We ran DFT-r2SCAN on SrZrO3 [Cmcm] and found that its r2SCAN high-frequency relative permittivity is 4.24. We ran r2SCAN+rVV10 on the (110) surface plane of CuGaMg2S4 [#121] and found that its surface energy γ is 0.7 J/m². When SrAu3Ge [P4/nmm] is calculated with DFT-r2SCAN, the net magnetic moment μ is 0.0 Bohr magnetons per atom. We ran DFT-r2SCAN on AlFeHf [#38] and found that its RMS Fermi velocity v_F,rms is 1.89 10⁵ m/s, its unscreened plasma frequency along a is 1.18 eV, its Drude plasma frequency for E ∥ b is 1.81 eV and its c-axis plasma energy ħω_p is 2.33 eV. When ZrF4 [P21/c] is calculated with DFT-r2SCAN, the net magnetic moment μ is 0.0 Bohr magnetons per atom. We ran r2SCAN+rVV10 on Sn4Te3Se [P2/c] and found that its K_0 is 41 GPa. When Zr2CuSb3 [P-4m2] is calculated with r2SCAN+rVV10, the average vacancy-set energy is 1.96 eV. When the (1-10) surface plane of S2Sb5Se5 [#1] is calculated with DFT-r2SCAN, the surface energy γ is 0.1 J/m². When the (120) surface plane of BaGa3Pt2 [#63] is calculated with DFT-r2SCAN, the work function is 3.1 eV. When Al9KMg4O36Si9 [#1] is calculated with DFT-r2SCAN, the K_0 is 132 GPa. We ran DFT-r2SCAN on the neutral V_N defect in Hf2N [#164] and found that its ΔM_tot per vacancy is 0.00 Bohr magnetons. We ran DFT-r2SCAN on K2Te2Zn [#72] and found that its mean atomic volume is 36 A^3/atom. We ran DFT-HSE06 on chalcopyrite CdSiAs2 [I-42d] and found that its calculated lowest direct bandgap is 1.43 eV, its crystal density is 5.03 g cm⁻³ and its E_hull (compound itself excluded from the hull) is -42 meV/atom. In the lab, it shows a band gap of 1.55 eV (chalcopyrite, 298 K, direct) and a density of 5.12 g/cm³ (chalcopyrite, X-ray density, X-ray diffraction). When HfNi2Sb [#194] is calculated with r2SCAN+rVV10, the enthalpy of formation is -0.6 eV per atom. We ran DFT-r2SCAN on arsenopyrite-type RhP2 [P21/c] and found that its G is 119 GPa and its modulus of elasticity in tension is 293 GPa. We ran r2SCAN+U on MgMn5O8 [#119] (remark: the magnetic order is undecided) and found that its net magnetic moment μ is 0.4 Bohr magnetons per atom.